Calculated properties

SSeSnSr [Cm] | PET-OMAD-S (machine-learned potential) (remark: doubtful: the cell and its end members may not have kept one structure) | energy of mixing from SrSnS2 and SrSnSe2 in the Cm structure 6.460 meV/atom
Sr2Sn2SeS3 [Cm] | HSE06 | energy of mixing from SrSnS2 and SrSnSe2 in the Cm structure -5.703 meV/atom